DFT results

TiFeCo3Ge2 (R3m, #160); r2SCAN meta-GGA; density 7.89 g/cm³; E_hull (compound itself excluded from the hull) 82 meV atom⁻¹; cohesive energy 4.75 eV atom⁻¹; density of states at the Fermi level 0.17 per eV per atom
LuThRu (Pnma); r2SCAN meta-GGA; density 11.43 g/cm³; E_hull (compound itself excluded from the hull) 0 meV atom⁻¹; cohesive energy 5.97 eV atom⁻¹; density of states at the Fermi level 0.71 per eV per atom
HPO2F2 (Cmc21, #36); rev-vdW-DF2; density 1.59 g/cm³; E_hull (compound itself excluded from the hull) 0 meV atom⁻¹
NaCrF6 (R-3, #148); r2SCAN+U; density 2.88 g/cm³; E_hull (compound itself excluded from the hull) -34 meV atom⁻¹